compound	case	method	remark	out-of-plane polar off-centering of cations relative to anions in cation plane 7 [Å]	out-of-plane polar off-centering of cations relative to anions in cation plane 8 [Å]
shorted MIM capacitor with a wurtzite Al0.67Sc0.33N(0001) dielectric and Pt(111) electrodes	8 cation planes thick, ordered alloy with zigzag chains of the rarer cation, fcc Pt strained to fit the film, abrupt single-domain model, with Nb in place of the metal of the electrode's first plane at its top interface, polarized toward the top interface, planes counted from the interface that the polarization points away from	r2SCAN+rVV10	not checked against measurements; an electrode reconstructed	0.49	0.53
shorted parallel-plate capacitor made of (0001)-oriented WZ ZnO and (111)-oriented, titanium-terminated TiC electrodes	8 cation planes thick, rock-salt TiC strained to fit the film, single domain, planes counted from the interface that the polarization points away from	r2SCAN+rVV10	not checked against measurements; the electrode is strained by up to 5.7%; an interface reacted	0.76	-1.94